Hg$_5$Se$_4$Te (space group R3m) was studied in r2SCAN, where its unit-cell parameter a equals 4.428 Å, its lattice parameter c equals 54.25 Å, its theoretical density equals 7.822 g/cm^3 and its avg. NN distance r$_{NN}$ equals 2.689 Å.

Within r2SCAN, Au$_2$Al (space group Fm$\bar{3}$m) is found to have a unit-cell parameter a of 6.041 Å, a theoretical density of 12.68 g/cm^3 and an avg. NN distance r$_{NN}$ of 2.616 Å.

Mg$_2$C (magnesium methanide) (space group Fm$\bar{3}$m) was studied in r2SCAN, where its unit-cell parameter a equals 5.422 Å, its theoretical density equals 2.526 g/cm^3 and its avg. NN distance r$_{NN}$ equals 2.348 Å. As measured, it has a density of 2.503 g/cm³ (cubic).

Within HSE06+D3, LaFClI (space group R3m) (-1.5% biaxial strain in the (0001) plane) is found to have a unit-cell parameter a of 4.162 Å, a lattice parameter c of 22.20 Å, a theoretical density of 4.790 g/cm^3, an avg. NN distance r$_{NN}$ of 2.770 Å, a shortest Cl nearest-neighbour distance of 2.959 Å and a longest Cl–X distance (X = first-shell neighbor) of 2.965 Å.

NbTe$_2$Br$_2$ (space group P$\bar{1}$) (+4.5% biaxial strain in the (001) plane) was studied in r2SCAN+D3(BJ), where its unit-cell parameter a equals 7.102 Å, its b equals 7.350 Å, its lattice parameter c equals 7.631 Å, its theoretical density equals 5.405 g/cm^3, its avg. NN distance r$_{NN}$ equals 2.779 Å and its shortest Br nearest-neighbour distance equals 2.860 Å.

GaBNAs (space group P$\bar{6}$m2) was studied in r2SCAN+D3(BJ), where its unit-cell parameter a equals 3.276 Å, its lattice parameter c equals 6.909 Å, its theoretical density equals 4.383 g/cm^3, its avg. NN distance r$_{NN}$ equals 1.891 Å, its shortest B nearest-neighbour distance equals 1.891 Å and its longest B–X distance (X = first-shell neighbor) equals 1.891 Å.

Within r2SCAN, Ti$_3$Mo$_2$Pt (space group P4/mmm) (at 2 GPa) is found to have a unit-cell parameter a of 3.165 Å, a lattice parameter c of 9.281 Å, a theoretical density of 9.479 g/cm^3, an avg. NN distance r$_{NN}$ of 2.707 Å, a shortest Ti nearest-neighbour distance of 2.693 Å and a longest Ti–X distance (X = first-shell neighbor) of 3.165 Å.

ScMoN$_3$ (space group Ama2) was studied in HSE06, where its unit-cell parameter a equals 3.578 Å, its b equals 14.29 Å, its lattice parameter c equals 5.070 Å, its theoretical density equals 4.686 g/cm^3, its avg. NN distance r$_{NN}$ equals 1.887 Å and its shortest N nearest-neighbour distance equals 1.755 Å.

B2S3 (space group Cmc21) was studied in r2SCAN, where its unit-cell parameter a equals 9.583 Å, its b equals 5.671 Å, its lattice parameter c equals 5.288 Å, its theoretical density equals 2.723 g/cm^3, its avg. NN distance r$_{NN}$ equals 1.897 Å and its shortest B nearest-neighbour distance equals 1.868 Å. Measurements on B2S3 (amorphous, vitreous) find a density of 1.55 g/cm³.

YV$_2$Ga$_2$ (space group I4/mmm) was studied in r2SCAN, where its unit-cell parameter a equals 3.832 Å, its lattice parameter c equals 11.92 Å, its theoretical density equals 6.266 g/cm^3, its avg. NN distance r$_{NN}$ equals 2.639 Å, its shortest Ga nearest-neighbour distance equals 2.532 Å and its longest Ga–X distance (X = first-shell neighbor) equals 2.571 Å.

Within HSE06, YP5 (space group P21/m) (+0.8% uniaxial strain along [010]) is found to have a unit-cell parameter a of 4.938 Å, a b of 9.460 Å, a lattice parameter c of 5.337 Å, a theoretical density of 3.321 g/cm^3, an avg. NN distance r$_{NN}$ of 2.295 Å and a shortest Y nearest-neighbour distance of 2.935 Å.

Within r2SCAN, TaRhPt (space group Imm2) is found to have a unit-cell parameter a of 2.861 Å, a b of 3.779 Å, a lattice parameter c of 8.569 Å, a theoretical density of 17.17 g/cm^3 and an avg. NN distance r$_{NN}$ of 2.743 Å.

WMo$_2$AlN$_4$ (space group P3m1) was studied in r2SCAN, where its unit-cell parameter a equals 2.969 Å, its lattice parameter c equals 11.95 Å, its theoretical density equals 8.351 g/cm^3 and its avg. NN distance r$_{NN}$ equals 1.924 Å.

Within r2SCAN, NbRhCu4 (space group F-43m) (at 9 GPa) is found to have a unit-cell parameter a of 6.634 Å, a theoretical density of 10.24 g/cm^3, an avg. NN distance r$_{NN}$ of 2.475 Å, a shortest Rh nearest-neighbour distance of 2.749 Å, a longest Rh–X distance (X = first-shell neighbor) of 2.873 Å and a volumetric strain of -3.903 %.

K$_6$Cd$_3$O (space group C2/m) was studied in PBEsol (remark: doubtful), where its unit-cell parameter a equals 13.53 Å and its lattice angle β of the conventional cell equals 93.89 deg.

Within r2SCAN, Ba$_2$Zn$_4$Al$_2$SiGe (space group Amm2) (-1.5% uniaxial strain along [001]) is found to have a unit-cell parameter a of 6.369 Å, a b of 6.401 Å, a lattice parameter c of 10.60 Å, a theoretical density of 5.308 g/cm^3, an avg. NN distance r$_{NN}$ of 2.751 Å and a shortest Ge nearest-neighbour distance of 2.612 Å.

Within HSE06, In$_2$Al$_2$SbAs$_3$ (space group P$\bar{4}$m2) is found to have a unit-cell parameter a of 4.242 Å, a lattice parameter c of 11.99 Å, a theoretical density of 4.847 g/cm^3, an avg. NN distance r$_{NN}$ of 2.568 Å, a shortest As nearest-neighbour distance of 2.499 Å and a longest As–X distance (X = first-shell neighbor) of 2.638 Å.

Cd$_3$S$_2$Se (space group C2) was studied in rVV10, where its unit-cell parameter a equals 7.152 Å, its b equals 4.078 Å, its lattice parameter c equals 9.755 Å, its theoretical density equals 5.606 g/cm^3, its avg. NN distance r$_{NN}$ equals 2.574 Å and its mean Cd–neighbor distance (2 nearest neighbors) equals 2.593 Å.

Within r2SCAN, HfNb$_2$N (space group P4/nmm) (+1% biaxial strain in the (001) plane) is found to have a unit-cell parameter a of 3.309 Å, a lattice parameter c of 11.14 Å, a theoretical density of 10.30 g/cm^3, an avg. NN distance r$_{NN}$ of 2.319 Å, a shortest N nearest-neighbour distance of 2.156 Å and a longest N–X distance (X = first-shell neighbor) of 2.341 Å.

AlGa3TiO8 (space group Cm) was studied in r2SCAN, where its unit-cell parameter a equals 12.08 Å, its b equals 2.996 Å, its lattice parameter c equals 9.440 Å, its theoretical density equals 4.847 g/cm^3, its avg. NN distance r$_{NN}$ equals 1.862 Å and its lattice angle β of the conventional cell equals 124.2 deg.

Within r2SCAN, Cu$_2$CdSnSTe$_3$ (space group Cm) is found to have a unit-cell parameter a of 8.594 Å, a b of 8.615 Å, a lattice parameter c of 7.339 Å, a theoretical density of 5.781 g/cm^3, an avg. NN distance r$_{NN}$ of 2.471 Å and a lattice angle β of the conventional cell of 125.2 deg.

NaTlCdS2 (space group C2/m) was studied in r2SCAN, where its unit-cell parameter a equals 17.08 Å, its b equals 4.321 Å, its lattice parameter c equals 7.979 Å, its theoretical density equals 5.142 g/cm^3, its avg. NN distance r$_{NN}$ equals 2.712 Å and its lattice angle β of the conventional cell equals 117.6 deg.

Within r2SCAN, K$_2$PtS$_2$ (space group Cmc2$_1$) is found to have a unit-cell parameter a of 3.625 Å, a b of 11.57 Å, a lattice parameter c of 11.87 Å, a theoretical density of 4.503 g/cm^3 and an avg. NN distance r$_{NN}$ of 2.701 Å.

Within r2SCAN, Pd$_2$Si (dipalladium silicide) (space group P4/nmm) is found to have a unit-cell parameter a of 3.756 Å, a lattice parameter c of 6.208 Å, a theoretical density of 9.138 g/cm^3, an avg. NN distance r$_{NN}$ of 2.355 Å and a mean Si–neighbor distance (9 nearest neighbors) of 2.572 Å. Measurements on Pd2Si (P-62m) find a density of 9.59 g/cm³.